Simulation summary

Within DFT-LDA, CuAu-ordered Ga2SbAs (P-4m2) (-1.6% biaxial strain in the (110) plane) (remark: without LO-TO splitting) is found to have a top zone-centre optical mode of 255 1/cm.
InAl2As3 (#21) (-1.6% [010] uniaxial strain) was studied in GGA-PBEsol, where its length of lattice vector a equals 5.844 Å, its unit-cell parameter b equals 17.14 Å, its c-axis lattice parameter equals 5.842 Å, its density equals 4.468 g/cm^3, its mean nearest-neighbor separation equals 2.487 Å and its minimum first-shell coordination distance d_min of Al equals 2.459 Å.